Within PBE0-D3(BJ)//ωB97X-D3(BJ), the gas-phase ion-pair formation e⁻ + BMe2(NEt2) → BMe(NEt2)⁺ + CH3⁻ + e⁻ (remark: not checked against measurements) is found to have a 0 K thermochemical limit for the reaction of 9.75 eV.

the gas-phase dissociative electron attachment e⁻ + SbCl2(NMe2) → SbCl2⁻ + NMe2 was studied in CCSD(T)//ωB97X-D3(BJ) (remark: not checked against measurements; a ground state's spin is unsure), where its 0 K thermochemical limit for the reaction equals 0.59 eV.